DFT results

NbMnAs (P-62m), neutral Mn-on-As antisite (next to 3 Mn and 6 Nb), 27-atom cell / DFT-r2SCAN (remark: not the ground state; doubtful) / mean outward relaxation of the nearest neighbours around the defect -0.021 angstrom / maximum host-atom displacement Δr_max 0.072 angstrom